Calculated properties

We ran PET-OMAD-S (machine-learned potential) on PdCaO$_{3}$ [Cmcm] and found that its incompressibility is 153 GPa. When AlMn$_{5}$ [P4/mmm] is calculated with PBEsol, the incompressibility is 220 GPa. When CuKC$_{2}$ [P4/mmm] is calculated with SevenNet-l3i5 (machine-learned potential), the incompressibility is 32 GPa. We ran MACE-MPA-0 (machine-learned potential) on ZnLiPd$_{6}$Pt$_{4}$ [I4/mmm] and found that its incompressibility is 164 GPa.